## Y$_3$Mg$_7$Ru in #194, dilute Zr impurity
r2SCAN results
remark: it replaces Y; with a chemical potential of -0.38 eV for the replaced atom
enthalpy of solution from the pure element: 0.04 eV